{"compound": "bare monoclinic HfO2(-111)", "system": "C atom (bonded to 4 F) of intact adsorbed CF4, coverage 0.76 per nm²", "method": "r2SCAN ΔSCF on r2SCAN+rVV10 geometries", "remark": "not checked against measurements; less sure, as electrons probably drifted into a level that the hole pulls down", "core-level C 1s binding-energy shift (relative to C bonded to 4 F in gaseous CF4) [eV]": -0.40, "final-state (screening) part of the C 1s shift (relative to C bonded to 4 F in gaseous CF4) [eV]": -1.37}
{"compound": "amorphous InGaZnO₄ bearing 6.9 OH groups per square nanometer", "system": "C atom (in C2H6GaO; bonded to 2 H, C and Ga) of the adsorbed product of the step O-GaEt2* + H2O → O-GaEt(OH)* + C2H6 (earlier: GaEt3 binds at O-H and loses Et as C2H6), θ = 0.86 nm⁻²", "method": "PBEsol ΔSCF on r2SCAN+rVV10 geometries", "remark": "not checked against measurements; one small patch, and a learned potential made the glass; the surface is metastable, as it has a lower form; the product may have lower forms", "core-level C 1s binding-energy shift (relative to C bonded to 2 H, C and Ga in gaseous GaEt3) [eV]": -0.10}
{"compound": "clean (100)-oriented TiN surface", "system": "C atom (bonded to 2 H and 2 C; one of 2 alike) of intact adsorbed BuSH, θ = 0.86 nm⁻²", "method": "PBEsol ΔSCF on r2SCAN+rVV10 geometries", "remark": "not checked against measurements; the hole is probably overscreened in this small cell", "core-level C 1s binding-energy shift (relative to C bonded to 2 H and 2 C in gaseous BuSH, 1.52 and 1.53 Å from its heavy neighbours, after adding the adsorbate-free surface's work function) [eV]": -1.47}
{"compound": "adsorbate-free Cu(111)", "system": "C atom (in C6H6N; bonded to H and 2 C, and to Cu of the surface) of the adsorbed product of the step aniline → NHPh* + H* (aniline dissociates at a bond to H), θ = 1.14 nm⁻²", "method": "r2SCAN ΔSCF on r2SCAN+rVV10 geometries", "remark": "not checked against measurements; the product may have lower forms", "core-level C 1s binding-energy shift (relative to C bonded to H and 2 C in gaseous aniline, 1.39 and 1.40 Å from its heavy neighbours, after adding the adsorbate-free surface's work function) [eV]": -0.74, "initial-state part of the C 1s shift (relative to C bonded to H and 2 C in gaseous aniline, 1.39 and 1.40 Å from its heavy neighbours, after adding the adsorbate-free surface's work function) [eV]": 1.71, "final-state (screening) part of the C 1s shift (relative to C bonded to H and 2 C in gaseous aniline, 1.39 and 1.40 Å from its heavy neighbours, after adding the adsorbate-free surface's work function) [eV]": -2.45}
{"compound": "amorphous SiO₂ bearing 4.1 OH groups per square nanometer", "system": "C atom (in a molecule with no bond to the surface; bonded to H, O and C) of intact adsorbed benzaldehyde, θ = 0.69 nm⁻²", "method": "r2SCAN ΔSCF on r2SCAN+rVV10 geometries", "remark": "not checked against measurements; one small patch, and a learned potential made the glass; the surface is metastable, as it has a lower form; at best metastable, as a reacted form is lower", "core-level C 1s binding-energy shift (relative to C bonded to H, O and C in gaseous benzaldehyde) [eV]": 0.19, "initial-state part of the C 1s shift (relative to C bonded to H, O and C in gaseous benzaldehyde) [eV]": 1.24, "final-state (screening) part of the C 1s shift (relative to C bonded to H, O and C in gaseous benzaldehyde) [eV]": -1.05}
{"compound": "adsorbate-free Ru(0001)", "system": "C atom (bonded to 3 H, and to 3 Ru of the surface) of intact adsorbed CH3, θ = 0.99 nm⁻²", "method": "RPBE ΔSCF on r2SCAN+rVV10 geometries", "remark": "not checked against measurements", "core-level C 1s binding-energy shift (relative to C bonded to 4 H in gaseous CH4, after adding the adsorbate-free surface's work function) [eV]": -1.80}
{"compound": "silicon (100) surface in the 2×1 reconstruction with one chlorine atom bonded to each dimer atom", "system": "C atom (in C4H12N2Sn; bonded to 3 H and N; one of 4 alike) of reacted Sn(NMe2)4 (split into C4H12Cl2N2Sn (with Cl2 from the slab, with no bond to the surface) and 2 × C2H6N (on Si)), θ = 0.85 nm⁻²", "method": "HSE06 ΔSCF on r2SCAN+rVV10 geometries", "remark": "not checked against measurements; other products may be lower", "core-level C 1s binding-energy shift (relative to C bonded to 3 H and N in gaseous Sn(NMe2)4) [eV]": -0.03}
{"compound": "model 2 of SiO₂ on polar 4H-SiC surfaces", "system": "C atom (bonded to 1 C at 1.69 Å and 4 Si at 1.78 to 1.88 Å; 1.7 Å from the defect's centre; 1.7 Å into the 4H-SiC from the interface at the Si face (0001) of 4H-SiC) at a C dangling bond (backed by three Si, a C adatom over a second-layer C) (charge +1; at the interface at the Si face (0001) of 4H-SiC) in a stack", "method": "HSE06 ΔSCF", "remark": "atoms' shifts narrowly missed their lab check; one small model of the interface", "core-level C 1s binding-energy shift (relative to the mean line inside the 4H-SiC without the defect) [eV]": 0.83}
{"compound": "alpha-Al2O3", "space_group": "R-3c", "system": "C on O's site next to C on O's site, charge +2, atom: C with 1 C at 1.25 Å and 2 Al at 2.06 to 2.19 Å, part of the defect", "method": "PBEsol ΔSCF on r2SCAN geometries", "remark": "such values missed their lab check; less sure, as charge may have moved towards the hole", "core-level C 1s binding-energy shift (relative to C on Al's site at charge +1) [eV]": -5.20}
{"compound": "adsorbate-free Ir(111)", "system": "C atom (in CH3Cl2Si; bonded to 3 H and Si) of reacted SiMeCl3 (split into CH3Cl2Si (on Ir) and Cl (on Ir)), θ = 0.98 nm⁻²", "method": "RPBE ΔSCF on r2SCAN+rVV10 geometries", "remark": "not checked against measurements; other products may be lower", "core-level C 1s binding-energy shift (relative to C bonded to 3 H and Si in gaseous SiMeCl3, after adding the adsorbate-free surface's work function) [eV]": -1.84}
{"compound": "adsorbate-free Al(111)", "system": "C atom (in C8H10O2Ru; bonded to 2 H, C and Ru; one of 2 alike) of the adsorbed product of the step Ru(dmbd)(CO)3 → Ru(dmbd)(CO)2* + CO* (dmbd = 2,3-dimethylbutadiene), θ = 0.91 nm⁻²", "method": "RPBE ΔSCF on r2SCAN+rVV10 geometries", "remark": "not checked against measurements; the product may have lower forms", "core-level C 1s binding-energy shift (relative to C bonded to 2 H, C and Ru in gaseous Ru(dmbd)(CO)3, after adding the adsorbate-free surface's work function) [eV]": -1.59}
{"compound": "adsorbate-free Mo(110)", "system": "C atom (in C8H13Pt; bonded to H and 2 C, and to 3 Mo of the surface; one of 2 alike) of the adsorbed product of the step Pt(MeCp)Me3 → Pt(MeCp)Me2* + Me*, θ = 0.89 nm⁻²", "method": "r2SCAN ΔSCF on r2SCAN+rVV10 geometries", "remark": "not checked against measurements; the product may have lower forms", "core-level C 1s binding-energy shift (relative to C bonded to H, 2 C and Pt in gaseous Pt(MeCp)Me3, 1.43, 1.43 and 2.33 Å from its heavy neighbours, after adding the adsorbate-free surface's work function) [eV]": -1.05, "initial-state part of the C 1s shift (relative to C bonded to H, 2 C and Pt in gaseous Pt(MeCp)Me3, 1.43, 1.43 and 2.33 Å from its heavy neighbours, after adding the adsorbate-free surface's work function) [eV]": 1.48, "final-state (screening) part of the C 1s shift (relative to C bonded to H, 2 C and Pt in gaseous Pt(MeCp)Me3, 1.43, 1.43 and 2.33 Å from its heavy neighbours, after adding the adsorbate-free surface's work function) [eV]": -2.53}
{"compound": "bare monoclinic ZrO2(-111)", "system": "C atom (bonded to O and 2 C) of intact adsorbed hexafluoroacetylacetone (enol), coverage 0.75 per nm²", "method": "r2SCAN ΔSCF on r2SCAN+rVV10 geometries", "remark": "not checked against measurements; at best metastable, as a reacted form is lower", "core-level C 1s binding-energy shift (relative to C bonded to O and 2 C in gaseous Hhfac, 1.23, 1.43 and 1.54 Å from its heavy neighbours) [eV]": -2.56, "initial-state part of the C 1s shift (relative to C bonded to O and 2 C in gaseous Hhfac, 1.23, 1.43 and 1.54 Å from its heavy neighbours) [eV]": -1.21, "final-state (screening) part of the C 1s shift (relative to C bonded to O and 2 C in gaseous Hhfac, 1.23, 1.43 and 1.54 Å from its heavy neighbours) [eV]": -1.35}
{"compound": "adsorbate-free W(110)", "system": "C atom (in C2H6N; bonded to 3 H and N; one of 2 alike) of the adsorbed product of the step Hf(NMe2)4 → Hf(NMe2)3* + NMe2*, θ = 0.88 nm⁻²", "method": "PBEsol ΔSCF on r2SCAN+rVV10 geometries", "remark": "not checked against measurements; the product may have lower forms", "core-level C 1s binding-energy shift (relative to C bonded to 3 H and N in gaseous Hf(NMe2)4, after adding the adsorbate-free surface's work function) [eV]": -0.76}